Computed values

- SnSiGe$_3$O$_9$ (space group C2): DFT (PBEsol) (remark: doubtful: the cell and its end members may not have kept one structure) mixing enthalpy with respect to C2 SnGe$_4$O$_9$ and C2 SnSi$_4$O$_9$ 23.52 meV/atom